Calculated properties

According to vdW-DF3-opt1, PdNi<sub>2</sub>Sn (P4/mmm) has a density of states within about 0.4 eV of the Fermi energy of 0.774 states/eV per atom. According to AM05, Nb<sub>6</sub>NiAu (Pm-3) has a density of states within about 0.4 eV of the Fermi energy of 1.183 states/eV per atom.